DFT results

magnesium cobalt oxide MgCoO3 (R-3, no. 148), (0001)-oriented surface, 9.0 Å film by HISS → electron affinity 6.50 eV
SrMgPtGa2 (Imm2), (100) surface, 6.5 Å film by HSE03 → work function 3.42 eV
Y2Ni2Sn intermetallic, (010)-oriented film, about 11 Å thick by AM05 → density of states within about 0.2 eV of the Fermi level 0.731 states/eV per atom
Ca2BiS (R-3m), (11-20) surface, 8.0 Å film by DFT-LDA (remark: doubtful) → work function 3.60 eV
K2MnH6 (Fm-3m), (110) surface, 5.7 Å film by PBEsol+DMFT → calculated band gap 2.85 eV
Hf2AgPdCu2 intermetallic (I4/mmm, no. 139) by optPBE-vdW → density of states within about 0.4 eV of the Fermi level 0.420 states/eV per atom, energy of mixing from HfPdCu and HfAgCu in the P4/mmm structure -17.80 meV/atom
cesium lithium chromium bromide Cs2LiCrBr6 (P-3m1, no. 164) by GGA-PBEsol → largest spin moment on one atom 2.740 μB
scrutinyite (PbO2), (010)-oriented surface, 8.9 Å film by r2SCAN+rVV10 → electron affinity 7.06 eV
magnesium mercury zinc selenide MgHgZn2Se4 (Cm, no. 8), Ga(Hg), 1 in 4 by r²SCAN → substitution energy 0.13 eV
indium gallium telluride InGaTe5 (Cmc2_1, no. 36) by r2SCAN+D3(BJ) → volume 33.7 Å³ per atom
Na4Al2Sc2Te3Se5 (Cm, no. 8) by vdW-DF2 (remark: doubtful: it includes the strain energy of another functional's geometry) → formation energy -1.13 eV per atom
Hf5SSe9 (P1) by r2SCAN+D3(BJ) → calculated widest gap near the Fermi level 0.818 eV, calculated gap between filled and empty levels 0.818 eV
PtPd4Bi intermetallic (C2/m, no. 12), (100)-oriented surface, 9.3 Å film by r²SCAN → work function 4.82 eV
wurtzite BeSe (P63mc) by HSE06+BSE → reflectance at 589 nm 19.69 %, refractive index at 589 nm 2.595
Ag4Al3 intermetallic (I4mm, no. 107), Pb(Al) (site 1 of 3), 1 in 15 by HSE → density of states within about 0.4 eV of the Fermi level 0.295 states/eV per atom
SrPt2ZnIn intermetallic (I-4m2, no. 119), Pt(In)[0], 25-atom cell, from the pure elements by GGA-PBEsol → formation energy 0.72 eV